At the r2SCAN level, Li5N (C2/m) (no spin) shows an energy of formation of -0.23 eV/atom.

At the r2SCAN level, Ti3CrC4 (Cmmm) shows a bulk modulus of 261 GPa.

According to r2SCAN, Re3OsN (P-6m2) has a bulk modulus of 417 GPa.

According to r2SCAN, TbH3 (Pmmn) has a volume of 8.9 Å³/atom.

At the r2SCAN+rVV10 level, Ru2AgP3 (Pm) shows an energy of formation of -0.49 eV/atom.

At the r2SCAN+DMFT at 600 K with a fixed double counting, paramagnetic level, Ti4CrC5 (I4/m) (double counting: fixed, bands: r2scan, kelvin: 600) shows a paramagnet's gap by DMFT of 0.0 eV, a mass enhancement by DMFT of 1.50, an electronic heat capacity coefficient γ by DMFT, per formula unit of 14.9 mJ/(mol K²), a paramagnet's largest lasting local moment along one axis by DMFT of 0.70 μB and a largest instantaneous local moment along one axis by DMFT of 2.03 μB.

At the r2SCAN+rVV10 level, Fe2HfSe4 (R-3m) shows a calculated band gap of 0.00 eV.

According to r2SCAN+rVV10, Sc3MgPtP5 (P3m1) has a volume of 18.0 Å³/atom.

According to r2SCAN+U, Mn4O5(OH)3 (Pm) has a net moment of 0.00 μB/atom.

At the the RPA on the volume (on r2SCAN's orbitals) level, MnFe6Al3 (P2_1/m) shows a volume by the RPA of 12.74 Å³ per atom.

At the r2SCAN level, Hf2FeAl3 (P4_332) shows a density of 8.38 g/cm³, a cohesive energy of 5.21 eV/atom and a states at Fermi level of 0.565 per eV per atom.

According to r2SCAN+rVV10, Zr3P4S10 (C2/m) (no spin) has a volume of 24.1 Å³/atom.

According to HSE06, Ga2V2S5 (P-3m1) has a calculated band gap of 1.36 eV.

According to r2SCAN, ZrMn2Be3 (P6/mmm) has a bulk modulus of 110 GPa.

At the r2SCAN+U level, MnRhZrO5 (P-1) shows an energy of formation of -2.34 eV/atom.

According to PBEsol+DMFT at 600 K with a fixed double counting, paramagnetic, Fe3Sn (Pm-3m) has a paramagnet's gap by DMFT of 0.0 eV, a largest instantaneous local moment along one axis by DMFT of 2.41 μB and a paramagnet's largest lasting local moment along one axis by DMFT of 1.97 μB.

According to r2SCAN, Ti7Mn8In (Pm-3m) has a net moment of 0.80 μB/atom.

According to r2SCAN+U, Cu3BeFe8O16 (C2) has a largest atomic moment of 3.97 μB, a magnetisation of 0.00 T and a lead of parallel spins over the best other order of -48 meV per magnetic atom.

According to r2SCAN, MgGa2GeMo2O10 (P2/c) has a volume of 10.5 Å³/atom.

At the r2SCAN+rVV10 level, Rb2CdOF2 (Immm) shows an energy of formation of -2.18 eV/atom.

According to r2SCAN, Cs2KScF6 (Fm-3m) has a bulk modulus of 38 GPa.

According to r2SCAN, Ti5VNi4 (P4/m) (no spin) has an energy of formation of -0.30 eV/atom.

According to r2SCAN+rVV10, Ti2V3P5 (Cmcm) has an energy of formation of -1.06 eV/atom.

At the r2SCAN level, U2ZnGa3 (P6_3/mmc) shows an energy of formation of -0.30 eV/atom.

At the r2SCAN level, CuWO3 (P-4) shows a density of 7.24 g/cm³, an energy above competing phases of 67 meV/atom, a cohesive energy of 5.86 eV/atom and a states at Fermi level of 0.11 per eV per atom.

At the HSEsol level, Rb2ZnSb2Te5 (P2_1/m) shows a calculated band gap of 1.09 eV.

According to DFT (r2SCAN), NaRuO3 (Pnma) (start: r²SCAN) has a band gap of the r2SCAN run from which G0W0 starts of 0.33 eV.

At the HSE06 level, BeP2N4 (Fd-3m) shows a Young's modulus in HSE06 of 647 GPa, a shear modulus of 282.5 GPa and a bulk modulus of 304 GPa.

At the G0W0 from r2SCAN level, LiMgVO4 (Cmcm) shows a calculated excess of the least direct gap over the band gap by G0W0, before the exciton of 0.17 eV.

According to diffusion Monte Carlo on cohesion (with LDA's fixed nodes, against r2SCAN), Mg5SeS4 (I4/mmm) has a correction by diffusion Monte Carlo to the cohesive energy of -0.06 eV per atom.

At the r2SCAN level, CoGa2 (P4/mmm) shows a volume of 14.0 Å³/atom.

According to r2SCAN, Si2BAs (C222) has an energy of formation of -0.08 eV/atom.